DFT results

| crystal | space group | method | remark | result |
|---|---|---|---|---|
| monoclinic Sr2CN2Br2 | C2/m | r2SCAN meta-GGA | - | density-of-states mass of conduction electrons 0.44 m0; CB effective density of states at room temperature 7.4e+18 cm^-3; energy offset of the second conduction band from the first 0.65 eV; hole effective mass 2.0 m0; density of states effective mass of holes 2.8 m0; VB effective density of states at room temperature 1.1e+20 cm^-3 |
| orthorhombic La2Ga3Ge (lanthanum gallium germanide) | Pmm2 | r2SCAN meta-GGA | - | bare intraband plasma frequency ħω_p 3.53 eV; lowest principal unscreened plasma frequency 3.09 eV; lowest plasmon frequency 13.20 eV; −ε′/ε″ (633 nm) 0.23; solar absorptance α_s (opaque) 48 %; visible light transmission (VLT) through a 10 nm film 32 % |
| rhombohedral Na3MnSc3Se8 (sodium manganese scandium selenide) | R-3m | r2SCAN meta-GGA | - | per-atom electron population of the occupied Mn(3d) states 5.3; Mn 3d-band center vs. VBM (occupied states) -3.42 eV; per-atom electron population of the occupied Sc(3d) states 1.6; per-atom electron population of the occupied Se(4p) states 4.8; Se 4p-band center vs. VBM (occupied states) -2.28 eV |
| CaNi2Sb | R-3m | r2SCAN meta-GGA | metallic, and in good metals electrons carry most of the heat | bulk modulus divided by modulus of rigidity 2.17; longitudinal wave speed c_L 4.49 km s⁻¹; S-wave velocity V_S 2.40 km s⁻¹; average sound speed v_avg 2.68 km s⁻¹; Debye temperature 297 K; minimum lattice thermal conductivity 0.71 W m-1 K-1 |
| BaFeAgP | P4/nmm | r2SCAN meta-GGA | - | shortest Fe–P bond length 2.32 Å; nearest-neighbour spacing d(Ag–Ag) 2.77 Å; shortest Ba–P bond length 3.27 Å |
| orthorhombic Li2SrTa2O7 (lithium strontium tantalum oxide) | Cmcm | r2SCAN shifted to the HSE06 gap | - | absorption threshold for vertical transitions at α = 1 μm⁻¹ 4.79 eV; calculated absorption threshold measured from the band-gap energy 0.93 eV; absorption threshold for vertical transitions at α = 10 μm⁻¹ 5.06 eV; coefficient of direct absorption for 589 nm light 0.00 per μm; ideal solar conversion efficiency of a 0.5 micron thick PV cell without phonon-assisted absorption 0.0 % |
| La4Pd12Ag | Im-3m | r2SCAN meta-GGA | - | imaginary dielectric function ε_2 (interband only) at 0.5 eV 17; imaginary dielectric function ε_2 (interband only) at 0.75 eV 12; imaginary dielectric function ε_2 (interband only) at 1 eV 12; imaginary dielectric function ε_2 (interband only) at 1.25 eV 14; imaginary dielectric function ε_2 (interband only) at 1.5 eV 21; imaginary dielectric function ε_2 (interband only) at 2 eV 19 |
| orthorhombic Au-Ga-Bi compound Au3GaBi2 | Imm2 | r2SCAN meta-GGA | - | mean Bader charge on gold atoms -0.58 e; mean Bader charge on gallium atoms 0.66 e; mean Bader charge on bismuth atoms 0.54 e |
| Ra2LaCu2CoO7 | Pmmm | r2SCAN+U | - | electron effective mass along b 0.47 m0; electron effective mass along a 0.71 m0; electron mass parallel to the c-axis 3.7 m0 |
| hexagonal Ti-Cu-Ga compound TiCuGa | P63/mmc | r2SCAN meta-GGA | - | product of resistivity and electron mean free path along the least favourable axis 26.9 ×10⁻¹⁶ Ω m² |
| monoclinic Tl5BrF4 | C2/m | r2SCAN+rVV10 shifted to the HSE06 gap | - | static index of refraction (electronic only) 2.22; ε_inf 4.92; index of refraction at 589 nm 2.36; long-wavelength birefringence 0.094; optical anisotropy Δn (589 nm) 0.119; absorption threshold for vertical transitions at α = 1 μm⁻¹ 2.74 eV |
| orthorhombic ScHf2Co4Si4 (scandium hafnium cobalt silicide) | Immm | r2SCAN meta-GGA | - | product of resistivity and electron mean free path along the least favourable axis 33.9 ×10⁻¹⁶ Ω m²; transport spin polarization 10 % |